Calculated properties

NbSiC2 (P6_3mc) by r2SCAN meta-GGA → N(E) within ~0.4 eV of EF 0.383 states/eV per atom
Ni3Cu2Ag3Sn4 (P2/m) by BLYP (remark: doubtful: it relaxed to a cell whose proportions differ from the given one's by over 8%) → N(E) within ~0.4 eV of EF 0.467 states/eV per atom
(11-20)-oriented NiAs-type CrSb surface (P6_3/mmc), film thickness 8.0 Å by DFT (PBE) → N(E) within ~0.4 eV of EF 0.608 states/eV per atom, spin polarization near EF 43.72 %, maximum local spin moment 3.238 μ_B
ordered Ge0.4Sn0.6 (C2/m), Bi substituting for Ge (site 1 of 2), 1 of 12 replaced by DFT (PBEsol) → N(E) within ~0.4 eV of EF 0.217 states/eV per atom
Nb2W2SSe7 (Pm), Sb substituting for Se (site 7 of 7), 7.14% Sb by r2SCAN+D3(BJ) → N(E) within ~0.4 eV of EF 0.335 states/eV per atom
In4NSb3 (P-4m2), Cd substituting for In (next to 2 N), doped with 25% cadmium by SCAN → N(E) within ~0.4 eV of EF 0.207 states/eV per atom
Cr4TaHfN6 (P3m1) by r2SCAN meta-GGA (remark: not the ground state) → N(E) within ~0.4 eV of EF 0.369 states/eV per atom, spin polarization near EF 23.50 %, maximum local spin moment 2.059 μ_B
Heusler FeCo2Si, neutral Si-on-Fe antisite defect, simulation box of 32 atoms by DFT (PBE) (remark: doubtful) → N(E) within ~0.4 eV of EF 0.717 states/eV per atom, spin polarization near EF -46.10 %
PtBaSi3 (I4mm) by DFT (PBE) → N(E) within ~0.4 eV of EF 0.305 states/eV per atom
C15 Fe2Hf, Zn substituting for Fe, 1 of 16 replaced by r2SCAN meta-GGA → N(E) within ~0.4 eV of EF 0.563 states/eV per atom, spin polarization near EF -14.81 %, cell spin magnetic moment 25.6 μ_B, maximum local spin moment 2.323 μ_B
Hf3C2N (I4/mmm), W substituting for Hf (next to 2 C and 4 N), 1 of 15 replaced by DFT-LDA → N(E) within ~0.4 eV of EF 0.205 states/eV per atom
(11-20)-oriented NiAs-type CrTe surface, film thickness 6.1 Å by DFT (PBEsol) → N(E) within ~0.4 eV of EF 0.596 states/eV per atom, spin polarization near EF 34.83 %, maximum local spin moment 3.449 μ_B
FeCo (R-3m), neutral Fe vacancy, simulation box of 32 atoms by DFT (PBE) → N(E) within ~0.4 eV of EF 1.148 states/eV per atom, spin polarization near EF -50.67 %, maximum local spin moment 2.605 μ_B
ε-Ti2N, neutral N self-interstitial, simulation box of 24 atoms by r2SCAN meta-GGA → N(E) within ~0.4 eV of EF 0.435 states/eV per atom
Al5Ti2 (R-3m), neutral interstitial O, simulation box of 28 atoms by DFT (PBEsol) → N(E) within ~0.4 eV of EF 0.649 states/eV per atom
ordered Zr0.8Ti0.2C (C2/m), neutral C vacancy (next to 1 Ti and 5 Zr), simulation box of 30 atoms by vdW-DF-C09 (remark: doubtful) → N(E) within ~0.4 eV of EF 0.205 states/eV per atom
ordered HfSe0.75Te1.25 (P3m1) by PBE+D3(BJ) → N(E) within ~0.4 eV of EF 0.242 states/eV per atom
Mo2W3Ge4Si6 (I4mm), As substituting for Ge (site 1 of 4), doped with 12.5% arsenic by DFT-LDA → N(E) within ~0.4 eV of EF 0.229 states/eV per atom
Al3CuCoIr (P4mm), Ga substituting for Al (next to 4 Cu and 4 Ir), 1 of 12 replaced by DFT (PBEsol) → N(E) within ~0.4 eV of EF 0.297 states/eV per atom, spin polarization near EF 1.65 %, cell spin magnetic moment 1.284 μ_B, maximum local spin moment 0.380 μ_B
NbTaVC3 (P-1) by DFT (PBEsol) → N(E) within ~0.4 eV of EF 0.423 states/eV per atom
Hf2SSe2Te (P3m1), neutral Hf interstitial, under +1.2% of biaxial strain in the (0001) plane (on the ordered crystal's own axes), 24-atom cell by DFT-LDA → N(E) within ~0.4 eV of EF 0.330 states/eV per atom
SnZr4Hf3 (Pmm2), neutral Hf vacancy (site 3 of 3), simulation box of 32 atoms by DFT (PBE) → N(E) within ~0.4 eV of EF 1.113 states/eV per atom
C54 TiSi2, Mn substituting for Ti, 1 of 12 replaced by DFT (PBEsol) → N(E) within ~0.4 eV of EF 0.353 states/eV per atom
ordered Ta0.5Nb0.5Ru (P4/mmm), W substituting for Ta, -0.8% equibiaxial strain parallel to (001), W doping level 25% by revTPSS → N(E) within ~0.4 eV of EF 0.845 states/eV per atom
MoW2NbS8 (P-6m2), P substituting for S (site 1 of 4), 1 of 24 replaced by GFN1-xTB (tight binding) → N(E) within ~0.4 eV of EF 0.363 states/eV per atom
Remeika phase Sn13Co4La3, In substituting for Sn (12-fold site), 1 of 26 replaced by r2SCAN meta-GGA (remark: doubtful) → N(E) within ~0.4 eV of EF 0.368 states/eV per atom
δ3-MoN, neutral interstitial H, simulation box of 32 atoms by DFT (PBE) → N(E) within ~0.4 eV of EF 0.393 states/eV per atom
VS2 (P-3m1), Sb substituting for S, doped with 12.5% antimony by PBE+D3(BJ) → N(E) within ~0.4 eV of EF 0.638 states/eV per atom, spin polarization near EF 3.92 %, cell spin magnetic moment 1.418 μ_B, maximum local spin moment 0.700 μ_B
Ga2ZnTi (P4/mmm), Ag substituting for Zn, 1 of 8 replaced by DFT-LDA → N(E) within ~0.4 eV of EF 0.344 states/eV per atom
B19 TiPt (Pmma), neutral Ti vacancy, 32-atom cell by rev-vdW-DF2 → N(E) within ~0.4 eV of EF 0.994 states/eV per atom
W2TaSi6 (C2/m), neutral W vacancy, simulation box of 27 atoms by r2SCAN meta-GGA → N(E) within ~0.4 eV of EF 0.244 states/eV per atom
Ta3HfC4 (Pm-3m) by DFT (PBE) (remark: doubtful) → N(E) within ~0.4 eV of EF 0.321 states/eV per atom